Formula  Case  Theory  Remark  Activation barrier (from the adsorbed state) [eV]  Transition-state energy (relative to the separated reactants) [eV]  Reverse barrier (from an intermediate) [eV]  Overall barrier (largest rise from any state to a later one, desorption included) [eV]
α-cristobalite SiO2(101) surface with a single-silanol density of 4.9 nm⁻²  reaction O-H* + SbCl3 → O-SbCl2* + HCl (first ligand exchange), surface cell area 1.63 nm²  r2SCAN+rVV10  this method missed its lab check on barriers  0.56  -0.11  0.16  0.88